Computed values

- amorphous SiO2 slab terminated with OH at an areal density of 4.1 nm⁻², etch step (*O)3SiF + ClF3(g) → (*O)2SiF2 + *OClF2 (ClF3 breaking the Si-O back bond), fourfold-coordinated Si, initially 1.59 Å from F and 1.60/1.61/1.63 Å from its O neighbors, 1.63 Å bond dissociates, 1.45 nm² simulation cell: transition-state theory on RPBE//r2SCAN+rVV10 (remark: r2SCAN+rVV10 missed its lab check on barriers; a lower path may exist; one patch of a glass that a learned potential made; one site of one small amorphous model; the reference surface relaxed to a lower form; the surface is metastable, as it has a lower form) log10 reaction rate (s⁻¹ per free site, from gas, 1 Torr, 25 °C) -21.5, log10 reaction rate (s⁻¹ per free site, from gas, 1 Torr, 250 °C) -12.0, log10 reaction rate (s⁻¹ per free site, from gas, 1 Torr, 600 °C) -6.8
- Cl-covered Si(111), reaction SiCl2(g) + Cl* → SiCl3* (insertion in a surface bond) at a surface Si atom, 1.15 nm² cell: transition-state theory on rev-vdW-DF2//r2SCAN+rVV10 (remark: not checked against measurements) base-10 logarithm of the per-site rate (s⁻¹, per free site) of barrier crossing from the gas at 1 Torr and 400 °C -5.1, base-10 logarithm of the per-site rate (s⁻¹, per free site) of barrier crossing from the gas at 1 Torr and 600 °C -3.7, base-10 logarithm of the per-site rate (s⁻¹, per free site) of barrier crossing from the gas at 1 Torr and 800 °C -2.8, base-10 logarithm of the per-site rate (s⁻¹, per free site) of barrier crossing from the gas at 1 Torr and 1000 °C -2.1, log k (base 10, s⁻¹) referenced to the adsorbed state, T = 400 °C 3.8, log k (base 10, s⁻¹) referenced to the adsorbed state, T = 600 °C 5.4